Calculated properties

With r2SCAN+rVV10, we obtain for monoclinic La6S3Sb2Si (C2/m) (remark: metallic, and in good metals electrons carry most of the heat) a bulk over shear modulus of 1.76, a longitudinal sound speed of 4.60 km/s, a transverse sound speed of 2.61 km/s, a mean sound speed of 2.91 km/s, a Debye temperature of 281 K and a minimum lattice thermal conductivity of 0.57 W/(m K).